## amorphous In-Ga oxide (In:Ga = 3:1), In atom (bonded to 6 O at 2.10 to 2.60 Å), defect-free, quenched sample 2
r2SCAN with semicore states results
remark: such values missed their lab check, which had only other elements; a learned potential made the glass
¹¹⁵In quadrupole coupling C_Q (eQV_zz/h): 260 MHz

## In2O3 in the amorphous state, In atom (bonded to 6 O; 3.95 Å from the defect) at an O vacancy holding one H (charge +1; as H on metal; the missing O was bonded to 3 In; nearest metals In at 2.1 Å, In at 2.3 Å, In at 3.1 Å, In at 3.7 Å and In at 3.9 Å)
LAK on r2SCAN geometries results
remark: such values missed their lab check, which had only other elements; a learned potential made the glass; includes a lasting rearrangement of the glass
¹¹⁵In quadrupole coupling C_Q (eQV_zz/h): -322 MHz

## In-Ga-Zn oxide (amorphous, 3:1:2 metal atomic ratio), In atom (bonded to 5 O at 2.09 to 2.36 Å), defect-free, quenched sample 4
LAK on r2SCAN geometries results
remark: such values missed their lab check, which had only other elements; a learned potential made the glass
¹¹⁵In quadrupole coupling C_Q (eQV_zz/h): -237 MHz

## InGaZnO4 in the amorphous state, In atom (bonded to 6 O; 3.73 Å from the defect) at interstitial H (charge +1; as a hydroxyl; nearest metals In at 2.6 Å, In at 2.6 Å, In at 2.8 Å, Ga at 3.3 Å and In at 3.3 Å)
r²SCAN results
remark: such values missed their lab check, which had only other elements; a learned potential made the glass
¹¹⁵In quadrupole coupling C_Q (eQV_zz/h): 67 MHz
asymmetry parameter η of the electric field gradient tensor: 0.50

## amorphous indium gallium oxide with an atomic In:Ga ratio of 1:2, In atom (bonded to 5 O; 2.67 Å from the defect) at an O vacancy holding one H (charge -1; as H on metal; the missing O was bonded to 2 In and 2 Ga; nearest metals Ga at 1.9 Å, Ga at 2.4 Å, In at 2.5 Å, In at 2.6 Å and In at 2.7 Å)
r²SCAN results
remark: such values missed their lab check, which had only other elements; a learned potential made the glass; metals trap two of the electrons, and in HSE06 such forms are almost never as stable as charge +1
¹¹⁵In quadrupole coupling C_Q (eQV_zz/h): 474 MHz
asymmetry parameter η of the electric field gradient tensor: 0.65

## In-Ga-Zn oxide (amorphous, 4:2:3 metal atomic ratio), In atom (bonded to 6 O; 3.28 Å from the defect) at interstitial H (charge -1; as a hydroxyl; nearest metals In at 2.4 Å, In at 2.5 Å, Ga at 2.9 Å, Ga at 2.9 Å and In at 3.1 Å)
HSE06 on r2SCAN geometries results
remark: such values missed their lab check, which had only other elements; a learned potential made the glass; it may ionize in a larger cell; metals trap two of the electrons, and in HSE06 such forms are almost never as stable as charge +1; includes a lasting rearrangement of the glass
¹¹⁵In quadrupole coupling C_Q (eQV_zz/h): 208 MHz

## In-Ga-Zn oxide (amorphous, 2:1:1 metal atomic ratio), In atom (bonded to 6 O; to 5 O without the defect; 3.69 Å from the defect) at interstitial H (charge +1; as a hydroxyl; nearest metals Zn at 2.4 Å, In at 2.6 Å, Zn at 2.6 Å, Ga at 2.7 Å and In at 2.8 Å)
HSE06 on r2SCAN geometries results
remark: such values missed their lab check, which had only other elements; a learned potential made the glass; includes a lasting rearrangement of the glass
¹¹⁵In quadrupole coupling C_Q (eQV_zz/h): 226 MHz

## In-Ga-Zn oxide (amorphous, 3:2:1 metal atomic ratio), In atom (neighbours O at 2.02, 2.07, 2.17, 2.22, 2.35 and 2.49 Å; nearest metal In at 3.09 Å; 2.64 Å from the defect) at interstitial H (charge +1; as a hydroxyl; nearest metals Ga at 2.4 Å, In at 2.6 Å, In at 2.9 Å, In at 2.9 Å and In at 3.1 Å)
HSE06 on r2SCAN geometries results
remark: such values missed their lab check, which had only other elements; a learned potential made the glass; includes a lasting rearrangement of the glass; the sign means little, as η is near 1
¹¹⁵In quadrupole coupling C_Q (eQV_zz/h): 383 MHz
asymmetry parameter η of the electric field gradient tensor: 0.98

## In-Ga-Zn oxide (amorphous, 4:1:1 metal atomic ratio), In atom (bonded to 5 O at 2.04 to 2.21 Å), defect-free, quenched sample 1
LAK on r2SCAN geometries results
remark: such values missed their lab check, which had only other elements; a learned potential made the glass
¹¹⁵In quadrupole coupling C_Q (eQV_zz/h): 124 MHz

## In-Ga-Zn oxide (amorphous, 10:1:1 metal atomic ratio), In atom (with a share of the trapped electrons; neighbours O at 2.16, 2.22, 2.31 and 2.41 Å; nearest metal In at 3.19 Å; 1.85 Å from the defect) at an O vacancy (charge 0; the missing O was bonded to 3 In; nearest metals In at 1.9 Å, In at 2.0 Å, In at 2.3 Å, In at 3.5 Å and In at 3.8 Å)
r²SCAN results
remark: such values missed their lab check, which had only other elements; a learned potential made the glass; it may ionize in a larger cell; the sign means little, as η is near 1
¹¹⁵In quadrupole coupling C_Q (eQV_zz/h): 103 MHz
asymmetry parameter η of the electric field gradient tensor: 0.82

## In-Ga-Zn oxide (amorphous, 3:1:1 metal atomic ratio), In atom (neighbours O at 2.07, 2.07, 2.12, 2.16 and 2.23 Å; nearest metal In at 3.07 Å; 2.5 Å from the defect) at an O vacancy (charge +2; the missing O was bonded to 2 In, 1 Ga and 1 Zn; nearest metals Zn at 2.1 Å, In at 2.5 Å, In at 2.5 Å, Ga at 2.7 Å and In at 3.5 Å)
r²SCAN results
remark: such values missed their lab check, which had only other elements; a learned potential made the glass; includes a lasting rearrangement of the glass
¹¹⁵In quadrupole coupling C_Q (eQV_zz/h): 245 MHz
asymmetry parameter η of the electric field gradient tensor: 0.19

## amorphous indium zinc oxide with an atomic In:Zn ratio of 5:1, In atom (bonded to 6 O at 2.13 to 2.31 Å), defect-free, quenched sample 1
r²SCAN results
remark: such values missed their lab check, which had only other elements; a learned potential made the glass
¹¹⁵In quadrupole coupling C_Q (eQV_zz/h): -24 MHz
asymmetry parameter η of the electric field gradient tensor: 0.20